According to PBE0-D3(BJ), the gas-phase reaction SbMe2Cl → SbMe2 + Cl has a DH_298 (bond dissociation enthalpy) of 347.1 kJ/mol and a ΔS of reaction at T = 298 K and p = 1 bar of 128 J/(mol K). At the ωB97M-V//PBE0-D3(BJ) level, the gas-phase reaction Si(NMe2)3 → Si(NMe2)2 + NMe2 (remark: not checked against measurements) shows a DH_298 (bond dissociation enthalpy) of 182.8 kJ/mol, a ΔG$_{rxn}$ at 298 K and 1 bar of 134 kJ/mol, a ΔG$_{rxn}$ at 500 K and 1 bar of 99 kJ/mol and a ΔG$_{rxn}$ at 700 K and 1 bar of 64 kJ/mol. According to PBE0-D3(BJ), the gas-phase reaction Zr(NMe2)2(OiPr)2 → Zr(NMe2)2(OiPr) + OiPr (remark: not checked against measurements) has a DH_298 (bond dissociation enthalpy) of 466.1 kJ/mol and a ΔS of reaction at T = 298 K and p = 1 bar of 186 J/(mol K). At the ωB97M(2)//PBE0-D3(BJ) level, the gas-phase reaction AlF3(NH3) → AlF3 + NH3 (remark: this method missed its lab check) shows a DH_298 (bond dissociation enthalpy) of 163.8 kJ/mol.